PBE+D3 gives Li₂AuSn [F-43m] a calculated electronic band gap of 0.00 eV.
When Pd (fcc, Fm-3m) is measured, the mean surface energy is 2.1 J/m². PBEsol gives the (10-10) surface of hcp Pd [P63/mmc] (14.1 Å film) a surface formation energy of 1.68 J m-2.